Calculated properties

Formula	Symmetry	System	Method	Remark	Result
trigonal GaSiTe3	P-31m	-	r²SCAN + SOC	The undoped crystal's own electrons and holes change the coefficient by 10 μV/K or more up to 10¹⁸ per cm³ at 300 K, up to 10¹⁹ at 600 K and up to 10²⁰ at 900 K, and the second set's often at heavier doping and lower temperature too. Those values, of which some even have their sign reversed, hang on the gap, and on giving electrons and holes the same relaxation time. r2SCAN usually makes a gap too narrow. HSE06 gives these bands a gap of 0.42 eV	undoped conductivity over relaxation time (a, 300 K) 0.11 ×10¹⁸ per Ω m s; undoped conductivity over relaxation time (a, 600 K) 1.4 ×10¹⁸ per Ω m s; undoped conductivity over relaxation time (a, 900 K) 4.5 ×10¹⁸ per Ω m s; undoped conductivity over relaxation time (c, 300 K) 0.048 ×10¹⁸ per Ω m s; undoped conductivity over relaxation time (c, 600 K) 0.76 ×10¹⁸ per Ω m s; undoped conductivity over relaxation time (c, 900 K) 3.0 ×10¹⁸ per Ω m s
hexagonal CuYGe	P63/mmc	-	r2SCAN	-	resistivity rise at 300 K 0.35 % per K; resistivity at 77 K 8.6 μΩ cm; resistivity of 8nm wire along best of three axes at 300 K 70 μΩ cm; current weighted mean free path at 300 K 12 nm; Drude lifetime at 300 K 14 fs; electronic thermal conductivity by Wiedemann Franz at 300 K 15 W/(m K)
tetragonal Sr2MgWO6 (strontium magnesium tungstate)	I4/m	electrons as charge carriers	HSE06 + SOC	-	highest power factor over relaxation time (300 K) 25 ×10¹⁰ W/(m K² s); highest power factor over relaxation time (600 K) 49 ×10¹⁰ W/(m K² s); highest power factor over relaxation time (900 K) 58 ×10¹⁰ W/(m K² s)
CaAs2O6	P-31m	holes	HSE06 + SOC	The holes are so heavy that they may hop rather than move in bands, which the calculation assumes	highest power factor over relaxation time (300 K) 24 ×10¹⁰ W/(m K² s); highest power factor over relaxation time (600 K) 31 ×10¹⁰ W/(m K² s); highest power factor over relaxation time (900 K) 31 ×10¹⁰ W/(m K² s)
cubic FeCuF6	Fm-3m	-	r²SCAN+U and HSE06	has imaginary modes	electronic permittivity 3.52; refractive index 1.87; birefringence 0.000; reflectance below the gap 0.093; electronic polarisability 11.8 Å³ per formula unit; highest polar longitudinal frequency 677 cm-1
MgB2C2	Pnnm	-	r2SCAN	-	nearest neighbours (B–C) 1.57 Å; nearest neighbours (Mg–C) 2.32 Å
orthorhombic BiCa4NTe	Cmcm	-	HSE06 + SOC	-	undoped conductivity over relaxation time (a, 600 K) 0.00052 ×10¹⁸ per Ω m s; undoped conductivity over relaxation time (a, 900 K) 0.017 ×10¹⁸ per Ω m s; undoped conductivity over relaxation time (b, 600 K) 0.00041 ×10¹⁸ per Ω m s; undoped conductivity over relaxation time (b, 900 K) 0.012 ×10¹⁸ per Ω m s; undoped conductivity over relaxation time (c, 600 K) 0.00061 ×10¹⁸ per Ω m s; undoped conductivity over relaxation time (c, 900 K) 0.019 ×10¹⁸ per Ω m s
hexagonal WZnN2	P63mc	-	r2SCAN	without LO-TO splitting	highest zone-center phonon frequency 873 cm⁻¹